| compound | space group | method | heat of formation [eV atom⁻¹] |
|---|---|---|---|
| Li3EuSb2 | P-3m1, No. 164 | r2SCAN+rVV10 | -0.9 |